DFT results

| compound | space group | system | functional | Br EFG V_zz [10²¹ V/m²] | asymmetry parameter of the electric field gradient at the bromine site | ⁷⁹Br NQCC [MHz] | ν_NQR(⁷⁹Br) [MHz] |
|---|---|---|---|---|---|---|---|
| trigonal cesium palladium(IV) bromide | No. 164 | element: Br | r²SCAN+rVV10 | 56.60 | 0.08 | 422.5 | 211.5 |